melt-quenched amorphous InGaZnO$_4$ (quench rate 3 K/ps), O atom (bonded to 3 Ga at 1.90 to 1.92 Å), undefected host, quenched structure no. 2 by LAK on r2SCAN geometries (remark: such values missed their lab check; a learned potential made the glass) -> NQCC C_Q for ¹⁷O 5.91 MHz